Computed values

LaAg (Cmcm, no. 63) was studied in DFT-r2SCAN, where its reflectance at a wavelength of 450 nm equals 44 %, its reflectance at a wavelength of 550 nm equals 53 %, its reflectance at a wavelength of 633 nm equals 63 % and its reflectance at a wavelength of 650 nm equals 64 %.
Within DFT-r2SCAN, Y2Ir4SnGe3 (P-4m2, no. 115) is found to have a reflectance at a wavelength of 450 nm of 42 %, a reflectance at a wavelength of 550 nm of 51 %, a reflectance at a wavelength of 633 nm of 52 % and a reflectance at a wavelength of 650 nm of 52 %.
Within DFT-r2SCAN, Sc3Pd2CuAl3 (P-62m, no. 189) is found to have a reflectance at a wavelength of 450 nm of 54 %, a reflectance at a wavelength of 550 nm of 59 %, a reflectance at a wavelength of 633 nm of 60 % and a reflectance at a wavelength of 650 nm of 59 %.
Within DFT-r2SCAN, Ni3P2 (C2/m, no. 12) is found to have a reflectance at a wavelength of 450 nm of 43 %, a reflectance at a wavelength of 550 nm of 47 %, a reflectance at a wavelength of 633 nm of 51 % and a reflectance at a wavelength of 650 nm of 52 %.
Within DFT-r2SCAN, Ca2PdPt (Fm-3m, no. 225) is found to have a reflectance at a wavelength of 450 nm of 56 %, a reflectance at a wavelength of 550 nm of 69 %, a reflectance at a wavelength of 633 nm of 73 % and a reflectance at a wavelength of 650 nm of 74 %.
Within DFT-r2SCAN, Ni3Al15Ge4 (Im-3m, no. 229) is found to have a reflectance at a wavelength of 450 nm of 64 %, a reflectance at a wavelength of 550 nm of 63 %, a reflectance at a wavelength of 633 nm of 65 % and a reflectance at a wavelength of 650 nm of 64 %.
Hf2PS2 (R-3m) was studied in r2SCAN+rVV10, where its reflectance at a wavelength of 450 nm equals 25 %, its reflectance at a wavelength of 550 nm equals 35 %, its reflectance at a wavelength of 633 nm equals 48 % and its reflectance at a wavelength of 650 nm equals 47 %.
Within DFT-r2SCAN, Sc5Pd4In (P4/mmm) is found to have a reflectance at a wavelength of 450 nm of 27 %, a reflectance at a wavelength of 550 nm of 43 %, a reflectance at a wavelength of 633 nm of 52 % and a reflectance at a wavelength of 650 nm of 53 %.